PtTl4 (#229) by r2SCAN → volume 29.2 Å³ per atom